Simulation summary

In experiments on MnSnF6 (R-3), the density is 3.98 g/cm³ (LiSbF6 type, pycnometry). r2SCAN+U predicts that MnSnF6 (space group R-3) has a rigidity modulus of 20.4 GPa, a Young's modulus of elasticity of 43.3 GPa, a Poisson's ratio (μ) of 0.06, a mass density of 4.13 g/cm³, a bulk modulus B of 11.9 GPa and a universal anisotropy index (5G_V/G$_R$ + K$_V$/K$_R$ − 6) of 5.5.

r2SCAN+rVV10 gives Sn3SeS3 (space group P21/m) a rigidity modulus of 15.6 GPa, a Young's modulus of elasticity of 38.9 GPa, a Poisson's ratio (μ) of 0.24, a mass density of 4.83 g/cm³, a bulk modulus B of 22.0 GPa and a universal anisotropy index (5G_V/G$_R$ + K$_V$/K$_R$ − 6) of 1.5.

r2SCAN predicts that hexagonal Hf$_2$N$_2$S (space group P6$_3$/mmc) has a rigidity modulus of 78.6 GPa, a Young's modulus of elasticity of 206 GPa, a Poisson's ratio (μ) of 0.31, a mass density of 9.75 g/cm³, a bulk modulus B of 179 GPa and a universal anisotropy index (5G_V/G$_R$ + K$_V$/K$_R$ − 6) of 0.15.

r2SCAN predicts that PtAg2Zn (space group P4/mmm) has a rigidity modulus of 47.7 GPa, a Young's modulus of elasticity of 129 GPa, a Poisson's ratio (μ) of 0.35, a mass density of 12.6 g/cm³, a bulk modulus B of 145 GPa and a universal anisotropy index (5G_V/G$_R$ + K$_V$/K$_R$ − 6) of 1.0.